Calculated properties

At the PBEsol level, H diffusion along the Σ17 (530)[001] symmetric tilt grain boundary in bcc Mo (remark: the same calculation in r2SCAN missed its lab check) shows a migration barrier of the interstitial H (along [001]) of 0.38 eV and a migration barrier of the interstitial H (along [3-50]) of 0.75 eV.

At the RPBE level, H diffusion along the Σ5 (210)[001] symmetric tilt grain boundary in bcc Nb (remark: the same calculation in r2SCAN missed its lab check) shows a migration barrier of the interstitial H (along [001]) of 0.20 eV and a migration barrier of the interstitial H (along [1-20]) of 0.30 eV.